Simulation summary

AlN, Sc_{Al}-N_{i}, charge -3, atom: Al with 5 N at 1.92 to 2.04 Å, 1.9 Å from the defect; r²SCAN ΔSCF (remark: such values missed their lab check, which had only other elements); Al 2p core-level shift (CLS) referenced to the ideal bulk crystal -1.86 eV; Al 2p initial-state CLS vs. defect-free bulk -1.71 eV; ΔE_B(Al 2p) due to final-state effects (vs. the pristine host) -0.15 eV
corundum (Al2O3), Pt_{i} center, charge +4, atom: Al with 6 O at 1.77 to 2.07 Å, 2.4 Å from the defect; HSE06 ΔSCF on r²SCAN geometries (remark: such values missed their lab check, which had only other elements; metastable, as the same atoms form a lower defect); Al 2p core-level shift (CLS) referenced to the ideal bulk crystal 2.04 eV